r²SCAN predicts that rhombohedral Zr2FeIr3 [R-3m, rhombohedral] has a max. atomic-sphere spin moment m_s of 2.91 μB.